Calculated properties

We ran DD-RSH-CAM on substitutional arsenic on the calcium site (AsCa) in fluorite calcium fluoride (remark: this charge state isn't settled) and found that its As–F nearest-neighbour bond length for charge +3 is 1.67 Å, its off-center displacement of As (charge state +3) is 0.52 Å, its As–F nearest-neighbour bond length for charge +1 is 1.87 Å, its off-center displacement of As (charge state +1) is 0.35 Å, its As–F nearest-neighbour bond length for charge 0 is 2.07 Å and its off-center displacement of As (charge state 0) is 0.01 Å.